When hexagonal Y₃IrPtIn₃ (space group P-6, hexagonal) is calculated with DFT (r2SCAN), the width of hyperbolic range is 0.00 eV and the mean interband ε2 from 800 to 2500 nm is 44.
When tetragonal Zr₆MoAu (space group I4/mmm, tetragonal) is calculated with DFT (r2SCAN), the width of hyperbolic range is 0.00 eV and the mean interband ε2 from 800 to 2500 nm is 50.
We ran DFT (r2SCAN) on Sr2PdZn3 (space group Fmmm) and found that its width of hyperbolic range is 0.00 eV and its mean interband ε2 from 800 to 2500 nm is 29.
When hexagonal TiNbGe (space group P-62m, hexagonal) is calculated with DFT (r2SCAN), the width of hyperbolic range is 0.00 eV and the mean interband ε2 from 800 to 2500 nm is 39.
When monoclinic NiPdSn (space group P2₁/m, monoclinic) is calculated with DFT (r2SCAN), the width of hyperbolic range is 0.00 eV and the mean interband ε2 from 800 to 2500 nm is 40.
We ran DFT (r2SCAN) on tetragonal Ho₂RhIn₈ (space group P4/mmm, tetragonal) and found that its width of hyperbolic range is 0.00 eV and its mean interband ε2 from 800 to 2500 nm is 39.
When ZrInBi2 (space group P4/mmm) is calculated with r2SCAN+rVV10, the width of hyperbolic range is 0.00 eV and the mean interband ε2 from 800 to 2500 nm is 41.
We ran DFT (r2SCAN) on monoclinic Sr₂CaGe₂N₂ (space group P2₁/m, monoclinic) and found that its width of hyperbolic range is 0.97 eV and its mean interband ε2 from 800 to 2500 nm is 1.2.
When orthorhombic Y₂RhCu₃ (space group Fmmm, orthorhombic) is calculated with DFT (r2SCAN), the width of hyperbolic range is 0.00 eV and the mean interband ε2 from 800 to 2500 nm is 33.
When orthorhombic Sc₂Zn₃In₃ (space group Pmmm, orthorhombic) is calculated with DFT (r2SCAN), the width of hyperbolic range is 0.00 eV and the mean interband ε2 from 800 to 2500 nm is 25.
We ran DFT (r2SCAN) on monoclinic LaThNi₂ (space group P2₁/m, monoclinic) and found that its width of hyperbolic range is 0.00 eV and its mean interband ε2 from 800 to 2500 nm is 40.
We ran DFT (r2SCAN) on tetragonal LaRh₂Al₂ (space group I4/mmm, tetragonal) and found that its width of hyperbolic range is 0.00 eV and its mean interband ε2 from 800 to 2500 nm is 39.
We ran DFT (r2SCAN) on monoclinic Sr₃Pt₄Ga₂ (space group C2/m, monoclinic) and found that its width of hyperbolic range is 0.00 eV and its mean interband ε2 from 800 to 2500 nm is 31.
We ran DFT (r2SCAN) on La2Cu4InAl3 (space group P-4m2) and found that its width of hyperbolic range is 0.00 eV and its mean interband ε2 from 800 to 2500 nm is 30.
We ran DFT (r2SCAN) on tetragonal Ca₂Pt₃GaAl₄ (space group P-4m2, tetragonal) and found that its width of hyperbolic range is 0.00 eV and its mean interband ε2 from 800 to 2500 nm is 37.
When tetragonal TiV₄Mo₅ (space group P4/mmm, tetragonal) is calculated with DFT (r2SCAN), the width of hyperbolic range is 0.00 eV and the mean interband ε2 from 800 to 2500 nm is 36.
We ran DFT (r2SCAN) on hexagonal TbOs₂ (space group P6₃/mmc, hexagonal) and found that its width of hyperbolic range is 0.00 eV and its mean interband ε2 from 800 to 2500 nm is 50.
We ran r2SCAN+rVV10 on rhombohedral Ba₄N₂F (space group R-3m, rhombohedral) and found that its width of hyperbolic range is 0.04 eV and its mean interband ε2 from 800 to 2500 nm is 1.5.
We ran DFT (r2SCAN) on hexagonal ScMgAl (space group P6₃/mmc, hexagonal) and found that its width of hyperbolic range is 0.00 eV and its mean interband ε2 from 800 to 2500 nm is 33.
We ran DFT (r2SCAN) on monoclinic In₂Ga₂Sn (space group C2/m, monoclinic) and found that its width of hyperbolic range is 0.00 eV and its mean interband ε2 from 800 to 2500 nm is 77.
When tetragonal Pt₄CuZn (space group P4/mmm, tetragonal) is calculated with DFT (r2SCAN), the width of hyperbolic range is 0.00 eV and the mean interband ε2 from 800 to 2500 nm is 37.
When orthorhombic Mg₃RhBi (space group Pmma, orthorhombic) is calculated with DFT (r2SCAN), the width of hyperbolic range is 0.00 eV and the mean interband ε2 from 800 to 2500 nm is 22.
We ran DFT (r2SCAN) on monoclinic Sc₂Zr₃Ni₂ (space group C2/m, monoclinic) and found that its width of hyperbolic range is 0.00 eV and its mean interband ε2 from 800 to 2500 nm is 41.
We ran DFT (r2SCAN) on Ca3La2Rh2 (space group C2/m) and found that its width of hyperbolic range is 0.00 eV and its mean interband ε2 from 800 to 2500 nm is 32.
We ran DFT (r2SCAN) on hexagonal Hf₄SiC₂S (space group P-6m2, hexagonal) and found that its width of hyperbolic range is 0.00 eV and its mean interband ε2 from 800 to 2500 nm is 27.
We ran DFT (r2SCAN) on tetragonal La₂Pt₄Al₃Ge (space group P-4m2, tetragonal) and found that its width of hyperbolic range is 0.00 eV and its mean interband ε2 from 800 to 2500 nm is 39.
When hexagonal Hf₂Fe₃Pt (space group P6₃/mmc, hexagonal) is calculated with DFT (r2SCAN), the width of hyperbolic range is 0.00 eV and the mean interband ε2 from 800 to 2500 nm is 53.
We ran DFT (r2SCAN) on tetragonal Ta₄Nb₅Pd (space group P4/mmm, tetragonal) and found that its width of hyperbolic range is 0.00 eV and its mean interband ε2 from 800 to 2500 nm is 51.
When tetragonal CaPd₄Sb₂ (space group P4₂/mnm, tetragonal) is calculated with DFT (r2SCAN), the width of hyperbolic range is 0.00 eV and the mean interband ε2 from 800 to 2500 nm is 47.
We ran DFT (r2SCAN) on tetragonal Ni₇GaBi₂As₂ (space group I4/mmm, tetragonal) and found that its width of hyperbolic range is 0.00 eV and its mean interband ε2 from 800 to 2500 nm is 53.
We ran DFT (r2SCAN) on orthorhombic InSn₃ (space group Immm, orthorhombic) and found that its width of hyperbolic range is 0.00 eV and its mean interband ε2 from 800 to 2500 nm is 47.
We ran DFT (r2SCAN) on MgZnAl4 (space group Cmc21) and found that its width of hyperbolic range is 0.00 eV and its mean interband ε2 from 800 to 2500 nm is 58.